DFT results

At the r2SCAN-D4//ωB97X-D3(BJ) level, the gas-phase dissociative electron attachment e⁻ + SnH2(SiH3) → SnH(SiH3) + H⁻ (remark: not checked against measurements) shows an Eth (thermochemical, 0 K) of 1.57 eV.
At the CCSD(T)//ωB97X-D3(BJ) level, the gas-phase dissociative electron attachment e⁻ + CrO2Me2 → CrO2Me + CH3⁻ (remark: not checked against measurements; some of this molecule's thresholds have a large triples correction) shows an Eth (thermochemical, 0 K) of 2.53 eV.
At the ωB97M-V//ωB97X-D3(BJ) level, the gas-phase dissociative electron attachment e⁻ + AlMe2(dmae) → AlMe2 + dmae⁻ (dmae: 2-dimethylaminoethoxo) (remark: not checked against measurements) shows an Eth (thermochemical, 0 K) of 4.22 eV.
According to B2GP-PLYP-D3(BJ)//ωB97X-D3(BJ), the electron-induced cleavage of a free CH3CO molecule into neutral CO, the CH3⁺ fragment ion and 2 outgoing electrons (parent molecule: acetyl radical) (remark: not checked against measurements) has an Eth (thermochemical, 0 K) of 10.24 eV.
According to r2SCAN-D4//ωB97X-D3(BJ), the gas-phase ion-pair dissociation e⁻ + CrOF4 → CrF4⁻ + O⁺ + e⁻ (remark: not checked against measurements) has an Eth (thermochemical, 0 K) of 13.61 eV.
According to r2SCAN-D4//ωB97X-D3(BJ), the gas-phase ion-pair formation e⁻ + In(iPr)3 → In(iPr)2⁺ + iPr⁻ + e⁻ (remark: not checked against measurements) has an Eth (thermochemical, 0 K) of 7.88 eV.
According to ωB97M-V//ωB97X-D3(BJ), the gas-phase dissociative electron attachment e⁻ + WCl6 → WCl5 + Cl⁻ (remark: not checked against measurements) has an Eth (thermochemical, 0 K) of -1.73 eV.
According to PBE0-D3(BJ)//ωB97X-D3(BJ), the electron-induced cleavage of a free SbH2(SiH3) molecule into neutral SbH2, the SiH3⁺ fragment ion and 2 outgoing electrons (remark: not checked against measurements) has an Eth (thermochemical, 0 K) of 10.66 eV.
According to r2SCAN-D4//ωB97X-D3(BJ), the gas-phase dissociative ionization e⁻ + SiCl3(StBu) → SiCl2(StBu)⁺ + Cl + 2 e⁻ (remark: not checked against measurements) has an Eth (thermochemical, 0 K) of 11.37 eV.
According to PBE0-D3(BJ)//ωB97X-D3(BJ), the gas-phase dissociative electron attachment e⁻ + ZnMe(SiMe3) → Zn(SiMe3) + CH3⁻ (remark: not checked against measurements) has an Eth (thermochemical, 0 K) of 2.92 eV.
At the r2SCAN-D4//ωB97X-D3(BJ) level, the gas-phase dissociative electron attachment e⁻ + GaCl2(NEtMe) → GaCl2 + NEtMe⁻ (remark: not checked against measurements) shows an Eth (thermochemical, 0 K) of 2.37 eV.
According to B2GP-PLYP-D3(BJ)//ωB97X-D3(BJ), the gas-phase ion-pair formation e⁻ + Rh(EtCp)(CO) → Rh(EtCp)⁻ + CO⁺ + e⁻ (remark: not checked against measurements; a ground state's spin is unsure) has an Eth (thermochemical, 0 K) of 15.82 eV.
At the PBE0-D3(BJ)//ωB97X-D3(BJ) level, the gas-phase ion-pair formation e⁻ + CoCl2(NMe3) → CoCl(NMe3)⁺ + Cl⁻ + e⁻ (remark: not checked against measurements) shows an Eth (thermochemical, 0 K) of 7.15 eV.
According to ωB97M-V//ωB97X-D3(BJ), the gas-phase dissociative electron attachment e⁻ + Si(O)Me2 → Si(O)Me + CH3⁻ (remark: not checked against measurements) has an Eth (thermochemical, 0 K) of 3.62 eV.
At the ωB97M-V//ωB97X-D3(BJ) level, the gas-phase dissociative electron attachment e⁻ + MgCl(NH2) → MgCl⁻ + NH2 (remark: not checked against measurements) shows an Eth (thermochemical, 0 K) of 1.99 eV.
According to r2SCAN-D4//ωB97X-D3(BJ), the gas-phase dissociative electron attachment e⁻ + TeH(NMe2) → TeH + NMe2⁻ (remark: not checked against measurements) has an Eth (thermochemical, 0 K) of 1.04 eV.
At the B2GP-PLYP-D3(BJ)//ωB97X-D3(BJ) level, dissociative ionization of gaseous SeO2Cl into SeO2 + Cl⁺ + 2 e⁻ by electron impact (remark: not checked against measurements) shows an Eth (thermochemical, 0 K) of 13.32 eV.
According to r2SCAN-D4//ωB97X-D3(BJ), the gas-phase dissociative ionization e⁻ + LaCl3(OMe2) → LaCl3 + Me2O⁺ + 2 e⁻ (remark: not checked against measurements) has an Eth (thermochemical, 0 K) of 10.61 eV.
According to r2SCAN-D4//ωB97X-D3(BJ), the gas-phase dissociative ionization e⁻ + GaMe(OSiMe3) → GaMe + OSiMe3⁺ (rearranged) + 2 e⁻ (remark: not checked against measurements) has an Eth (thermochemical, 0 K) of 9.29 eV.
At the r2SCAN-D4//ωB97X-D3(BJ) level, the gas-phase dissociative ionization e⁻ + Ir(Me-amd) → Ir⁺ + Me-amd + 2 e⁻ (Me-amd: N,N'-dimethylacetamidinato) (remark: not checked against measurements; includes a large, rough spin-orbit shift; a ground state's spin is unsure) shows an Eth (thermochemical, 0 K) of 11.86 eV.
According to CCSD(T)//ωB97X-D3(BJ), the gas-phase dissociative electron attachment e⁻ + MoO2EtCl → MoO2Cl + C2H5⁻ (remark: not checked against measurements; some of this molecule's thresholds have a large triples correction) has an Eth (thermochemical, 0 K) of 3.11 eV.
At the CCSD(T)//ωB97X-D3(BJ) level, the gas-phase dissociative ionization e⁻ + AsOCl → AsO + Cl⁺ + 2 e⁻ (remark: not checked against measurements) shows an Eth (thermochemical, 0 K) of 16.28 eV.
At the ωB97M-V//ωB97X-D3(BJ) level, the gas-phase dissociative electron attachment e⁻ + SiMe3(iPr) → SiMe3 + iPr⁻ (remark: not checked against measurements) shows an Eth (thermochemical, 0 K) of 3.97 eV.
At the r2SCAN-D4//ωB97X-D3(BJ) level, dissociative electron capture by gaseous Cd(OH)2 to form the Cd(OH)⁻ anion and neutral OH (remark: not checked against measurements) shows an Eth (thermochemical, 0 K) of 1.72 eV.
At the PBE0-D3(BJ)//ωB97X-D3(BJ) level, the gas-phase dissociative ionization e⁻ + ZrF4(PMe3) → ZrF4 + PMe3⁺ + 2 e⁻ (remark: not checked against measurements) shows an Eth (thermochemical, 0 K) of 8.46 eV.
At the ωB97M-V//ωB97X-D3(BJ) level, the gas-phase dissociative electron attachment e⁻ + MnO(OH)2 → MnO(OH)⁻ + OH (remark: not checked against measurements; the double hybrid and the other functionals disagree) shows an Eth (thermochemical, 0 K) of 1.17 eV.
At the ωB97M-V//ωB97X-D3(BJ) level, the gas-phase dissociative electron attachment e⁻ + SiEt(OMe)3 → Si(OMe)3⁻ + C2H5 (remark: not checked against measurements) shows an Eth (thermochemical, 0 K) of 2.50 eV.
At the PBE0-D3(BJ)//ωB97X-D3(BJ) level, the gas-phase dissociative electron attachment e⁻ + Rh(SiH3)(CO)3 → Rh(CO)3 + SiH3⁻ (remark: not checked against measurements) shows an Eth (thermochemical, 0 K) of 1.47 eV.
According to B2GP-PLYP-D3(BJ)//ωB97X-D3(BJ), the vapor-phase ion-pair formation reaction [GaI3]2 + e⁻ → [GaI3]⁺ + [GaI3]⁻ + e⁻ (remark: not checked against measurements) has an Eth (thermochemical, 0 K) of 8.17 eV.
According to r2SCAN-D4//ωB97X-D3(BJ), the gas-phase ion-pair formation e⁻ + Ga(EtCp)Me2 → GaMe2⁺ + EtCp⁻ + e⁻ (remark: not checked against measurements) has an Eth (thermochemical, 0 K) of 7.20 eV.
According to ωB97M-V//ωB97X-D3(BJ), the gas-phase dissociative ionization e⁻ + SeH(vinyl) → Se(vinyl)⁺ (rearranged) + H + 2 e⁻ (remark: not checked against measurements; a ground state's spin is unsure) has an Eth (thermochemical, 0 K) of 11.61 eV.
According to B2GP-PLYP-D3(BJ)//ωB97X-D3(BJ), the gas-phase dissociative ionization e⁻ + EtCOOH → CH3CH2CO⁺ + OH + 2 e⁻ (parent molecule: propionic acid) (remark: this method's mean absolute error is over its lab check's limit) has an Eth (thermochemical, 0 K) of 11.29 eV.